DFT results

Ca₂P₂O₇·2H₂O [P1̄] by r²SCAN -> occupation n_1s per H atom 0.4, centre of gravity of the occupied H 1s states with respect to the top of the valence band -6.60 eV, occupation n_3p per P atom 1.1, centre of gravity of the occupied P 3p states with respect to the top of the valence band -4.82 eV, occupation n_2p per O atom 5.1, centre of gravity of the occupied O 2p states with respect to the top of the valence band -2.70 eV
K3CuTe2 [R-3c] by r²SCAN+rVV10 -> occupation n_3p per K atom 6.0, centre of gravity of the occupied K 3p states with respect to the top of the valence band -13.77 eV, occupation n_3d per Cu atom 9.8, centre of gravity of the occupied Cu 3d states with respect to the top of the valence band -1.28 eV, occupation n_5s per Te atom 1.8, centre of gravity of the occupied Te 5s states with respect to the top of the valence band -9.70 eV
ZrAsTe [Immm] by r²SCAN -> occupation n_4d per Zr atom 3.0, mean energy of the filled zirconium 4d states measured from the Fermi level -2.44 eV, occupation n_4s per As atom 1.7, mean energy of the filled arsenic 4s states measured from the Fermi level -10.55 eV, occupation n_4p per As atom 3.5, mean energy of the filled arsenic 4p states measured from the Fermi level -2.89 eV
Rb₃SrCe₂S₆ [C2/m] by r²SCAN+rVV10 -> occupation n_4p per Rb atom 6.0, mean energy of the filled rubidium 4p states measured from the Fermi level -11.08 eV, occupation n_5d per Ce atom 2.0, occupation n_4f per Ce atom 1.1, mean energy of the filled cerium 4f states measured from the Fermi level -0.85 eV, occupation n_3p per S atom 4.9
C20H20O6 [P-1] by r²SCAN+rVV10 -> occupation n_2p per C atom 2.7, centre of gravity of the occupied C 2p states with respect to the top of the valence band -5.05 eV, occupation n_1s per H atom 0.7, centre of gravity of the occupied H 1s states with respect to the top of the valence band -5.83 eV, occupation n_2p per O atom 4.4, centre of gravity of the occupied O 2p states with respect to the top of the valence band -4.71 eV
HfCrGa₂ [Pnma] by r²SCAN -> occupation n_5d per Hf atom 3.1, mean energy of the filled hafnium 5d states measured from the Fermi level -2.16 eV, occupation n_3d per Cr atom 5.1, mean energy of the filled chromium 3d states measured from the Fermi level -2.07 eV, occupation n_4s per Ga atom 1.1, mean energy of the filled gallium 4s states measured from the Fermi level -6.70 eV
V₂WGe₆ [C222] by r²SCAN -> occupation n_4p per Ge atom 2.7, mean energy of the filled germanium 4p states measured from the Fermi level -4.58 eV
LiHgZn2F8 [Cmmm] by r²SCAN -> occupation n_5d per Hg atom 9.6, centre of gravity of the occupied Hg 5d states with respect to the top of the valence band -4.94 eV, occupation n_3d per Zn atom 9.9, centre of gravity of the occupied Zn 3d states with respect to the top of the valence band -3.13 eV, occupation n_2p per F atom 5.7, centre of gravity of the occupied F 2p states with respect to the top of the valence band -2.67 eV
Sc3Zr2Al3 [Immm] by r²SCAN -> occupation n_3d per Sc atom 1.9, mean energy of the filled scandium 3d states measured from the Fermi level -1.48 eV, occupation n_4d per Zr atom 3.2, mean energy of the filled zirconium 4d states measured from the Fermi level -1.34 eV, occupation n_3p per Al atom 2.5, mean energy of the filled aluminum 3p states measured from the Fermi level -2.22 eV
Rb₂PuS₃ [C2/m] by r²SCAN+rVV10 -> occupation n_4p per Rb atom 6.0, centre of gravity of the occupied Rb 4p states with respect to the top of the valence band -10.33 eV, occupation n_6d per Pu atom 2.4, occupation n_5f per Pu atom 5.0, centre of gravity of the occupied Pu 5f states with respect to the top of the valence band -1.22 eV, occupation n_3p per S atom 4.8
Ag₆AuZn₅ [Immm] by r²SCAN -> occupation n_4d per Ag atom 9.9, mean energy of the filled silver 4d states measured from the Fermi level -5.31 eV, occupation n_5d per Au atom 9.8, mean energy of the filled gold 5d states measured from the Fermi level -4.67 eV, occupation n_3d per Zn atom 10, mean energy of the filled zinc 3d states measured from the Fermi level -7.82 eV
Li₂CrPoO₆ [R3] by r²SCAN -> occupation n_3d per Cr atom 3.9, centre of gravity of the occupied Cr 3d states with respect to the top of the valence band -4.27 eV, occupation n_6p per Po atom 1.7, centre of gravity of the occupied Po 6p states with respect to the top of the valence band -4.02 eV, occupation n_2p per O atom 4.9, centre of gravity of the occupied O 2p states with respect to the top of the valence band -2.58 eV